Calculated properties

## process ZnCl(OSiH₃)(g) + e⁻ → Zn(OSiH₃)(g) + Cl⁺(g) + 2e⁻
ωB97M-V//ωB97X-D3(BJ) results
remark: not checked against measurements
thermochemical threshold at 0 K: 17.46 eV

## dissociative electron attachment to gas-phase SnFBr yielding SnF⁻ + Br
CCSD(T)//ωB97X-D3(BJ) results
remark: not checked against measurements
thermochemical threshold at 0 K: 2.33 eV

## the gas-phase dissociative electron attachment e⁻ + GeMe2F2 → GeMe2F + F⁻
B2GP-PLYP-D3(BJ)//ωB97X-D3(BJ) results
remark: not checked against measurements
thermochemical threshold at 0 K: 2.37 eV

## gas-phase dissociative electron attachment e⁻ + Si(NH2)(OMe)2 → Si(NH2)(OMe)⁻ + OCH3
PBE0-D3(BJ)//ωB97X-D3(BJ) results
remark: not checked against measurements
thermochemical threshold at 0 K: 3.13 eV

## the gas-phase dissociative ionization e⁻ + SeI3 → SeI2 + I⁺ + 2 e⁻
r2SCAN-D4//ωB97X-D3(BJ) results
remark: not checked against measurements
thermochemical threshold at 0 K: 11.09 eV

## gas-phase ion-pair dissociation e⁻ + NiF₂ → NiF⁺ + F⁻ + e⁻
r2SCAN-D4//ωB97X-D3(BJ) results
remark: not checked against measurements
thermochemical threshold at 0 K: 11.23 eV

## the gas-phase dissociative ionization e⁻ + BH3(py) → BH3⁺ + pyridine + 2 e⁻, py: pyridine
B2GP-PLYP-D3(BJ)//ωB97X-D3(BJ) results
remark: not checked against measurements
thermochemical threshold at 0 K: 13.16 eV

## gas-phase dissociative electron attachment e⁻ + HfF4(NCMe) → HfF4⁻ + MeCN, NCMe: acetonitrile
ωB97M-V//ωB97X-D3(BJ) results
remark: not checked against measurements
thermochemical threshold at 0 K: 0.44 eV

## gas-phase dissociative electron attachment e⁻ + As(NMe2)2 → As(NMe2)⁻ + NMe2
B2GP-PLYP-D3(BJ)//ωB97X-D3(BJ) results
remark: not checked against measurements
thermochemical threshold at 0 K: 1.57 eV

## BiH₂ + H⁻ channel of DEA to gaseous BiH₃
PBE0-D3(BJ)//ωB97X-D3(BJ) results
remark: not checked against measurements
thermochemical threshold at 0 K: 1.84 eV

## ionizing collision of an electron with a free YF molecule yielding Y + F⁺ + 2e
r2SCAN-D4//ωB97X-D3(BJ) results
remark: not checked against measurements; an atom's spin-orbit lowering may be too small
thermochemical threshold at 0 K: 24.15 eV

## gas-phase dissociative electron attachment e⁻ + Nb(OEt)5 → Nb(OEt)4⁻ + OEt
B2GP-PLYP-D3(BJ)//ωB97X-D3(BJ) results
remark: not checked against measurements; a structure keeps a stray imaginary mode
thermochemical threshold at 0 K: 3.51 eV

## the gas-phase ion-pair formation e⁻ + SnH3Cl → SnH3⁺ + Cl⁻ + e⁻
ωB97M-V//ωB97X-D3(BJ) results
remark: not checked against measurements
thermochemical threshold at 0 K: 7.94 eV

## gas-phase dissociative ionization e⁻ + TeCl(NHMe) → TeCl + NHMe⁺ (rearranged) + 2 e⁻
PBE0-D3(BJ)//ωB97X-D3(BJ) results
remark: not checked against measurements
thermochemical threshold at 0 K: 8.22 eV

## the gas-phase dissociative ionization e⁻ + BMe2(NH3) → BMe(NH3)⁺ + CH3 + 2 e⁻
B2GP-PLYP-D3(BJ)//ωB97X-D3(BJ) results
remark: not checked against measurements
thermochemical threshold at 0 K: 9.36 eV

## gas-phase dissociative electron attachment e⁻ + Zr(MeCp)Me(OMe) → ZrMe(OMe)⁻ + MeCp
ωB97M-V//ωB97X-D3(BJ) results
remark: not checked against measurements
thermochemical threshold at 0 K: 3.99 eV

## gas-phase dissociative electron attachment e⁻ + Si(O)Me2 → Si(O)Me⁻ + CH3
r2SCAN-D4//ωB97X-D3(BJ) results
remark: not checked against measurements
thermochemical threshold at 0 K: 1.66 eV

## gas-phase DI process e⁻ + Y(SiH₃)Cl₂ → 2e⁻ + YCl₂⁺ + SiH₃
r2SCAN-D4//ωB97X-D3(BJ) results
remark: not checked against measurements
thermochemical threshold at 0 K: 8.82 eV

## gas-phase ion-pair dissociation e⁻ + CoOF → CoF⁺ + O⁻ + e⁻
r2SCAN-D4//ωB97X-D3(BJ) results
remark: not checked against measurements
thermochemical threshold at 0 K: 12.32 eV

## the gas-phase ion-pair formation e⁻ + Co(CO)2(NO)(PH3) → Co(CO)2(PH3)⁺ + NO⁻ + e⁻
PBE0-D3(BJ)//ωB97X-D3(BJ) results
remark: not checked against measurements
thermochemical threshold at 0 K: 8.18 eV

## gas-phase electron-impact ion-pair formation Si₂H₄ + e⁻ → SiH₂⁺ + SiH₂⁻ + e⁻, parent molecule: disilene
PBE0-D3(BJ)//ωB97X-D3(BJ) results
remark: not checked against measurements
thermochemical threshold at 0 K: 10.51 eV

## process InF₂Br(g) + e⁻ → InFBr(g) + F⁺(g) + 2e⁻
r2SCAN-D4//ωB97X-D3(BJ) results
remark: not checked against measurements
thermochemical threshold at 0 K: 21.87 eV

## dissociative electron attachment to gas-phase MnCl(CO)₄ yielding Mn(CO)₄⁻ + Cl
r2SCAN-D4//ωB97X-D3(BJ) results
remark: not checked against measurements; the double hybrid and the other functionals disagree
thermochemical threshold at 0 K: 1.29 eV

## gas-phase dissociative ionization e⁻ + HfCl3(dmp) → HfCl2(dmp)⁺ + Cl + 2 e⁻, dmp: 3-dimethylaminopropyl
PBE0-D3(BJ)//ωB97X-D3(BJ) results
remark: not checked against measurements
thermochemical threshold at 0 K: 10.45 eV